First-principles data

When trigonal HfZr2Se6 in P-31c (-1% biaxial strain in the (0001) plane) is calculated with r2SCAN+D3(BJ), the calculated bandgap is 0.56 eV.